Computed values

compound & symmetry & functional & result \\
\hline
NpLiK$_{2}$Se$_{4}$ & #10 & r2SCAN+rVV10 & m$_{e}$* (DOS) 5.9 m_e; N$_{C}$ (300 K) 3.6e+20 per cm³; energy distance to the next-lowest conduction band with the same spin orientation 0.00 eV; hole mass 3.8 m_e; hole DOS mass m$_{dh}$ 5.6 m_e; effective density of states in the valence band at 300 K 3.4e+20 per cm³ \\
Ca2ZnAsP & P21/m & r2SCAN & m$_{e}$* (DOS) 0.53 m_e; N$_{C}$ (300 K) 9.8e+18 per cm³; energy offset of the second conduction band from the first 0.62 eV; hole mass 0.40 m_e; hole DOS mass m$_{dh}$ 0.54 m_e; effective density of states in the valence band at 300 K 9.9e+18 per cm³ \\
Sn$_{3}$Pb$_{2}$S$_{8}$ & #12 & r2SCAN+rVV10 & m$_{e}$* (DOS) 0.95 m_e; N$_{C}$ (300 K) 2.3e+19 per cm³; energy offset of the second conduction band from the first 0.66 eV; hole mass 0.70 m_e; hole DOS mass m$_{dh}$ 1.2 m_e; effective density of states in the valence band at 300 K 3.2e+19 per cm³ \\
CaKRbH$_{4}$ & #107 & r2SCAN & m$_{e}$* (DOS) 3.3 m_e; N$_{C}$ (300 K) 1.5e+20 per cm³; energy offset of the second conduction band from the first 0.95 eV; hole mass 3.0 m_e; hole DOS mass m$_{dh}$ 9.9 m_e; effective density of states in the valence band at 300 K 7.8e+20 per cm³ \\
BiInGa2S6 & C2/c & r2SCAN & m$_{e}$* (DOS) 1.0 m_e; N$_{C}$ (300 K) 2.5e+19 per cm³; energy offset of the second conduction band from the first 0.23 eV; hole mass 1.4 m_e; hole DOS mass m$_{dh}$ 1.7 m_e; effective density of states in the valence band at 300 K 5.5e+19 per cm³ \\
Zn$_{2}$CdS$_{3}$ & #9 & r2SCAN & m$_{e}$* (DOS) 0.19 m_e; N$_{C}$ (300 K) 2e+18 per cm³; energy offset of the second conduction band from the first 1.33 eV; hole mass 0.86 m_e; hole DOS mass m$_{dh}$ 2.0 m_e; effective density of states in the valence band at 300 K 7e+19 per cm³ \\
VUSe$_{3}$ & #62 & r2SCAN & m$_{e}$* (DOS) 2.8 m_e; N$_{C}$ (300 K) 1.2e+20 per cm³; energy distance to the next-lowest conduction band with the same spin orientation 0.00 eV; energy separation to the opposite-spin conduction band minimum 0.86 eV; hole mass 2.1 m_e; hole DOS mass m$_{dh}$ 2.4 m_e \\
PuTlLiCl$_{5}$ & #15 & r2SCAN+rVV10 & m$_{e}$* (DOS) 15 m_e; N$_{C}$ (300 K) 1.5e+21 per cm³; energy distance to the next-lowest conduction band with the same spin orientation 0.00 eV; energy separation to the opposite-spin conduction band minimum 1.61 eV; hole DOS mass m$_{dh}$ 20 m_e; effective density of states in the valence band at 300 K 2.2e+21 per cm³ \\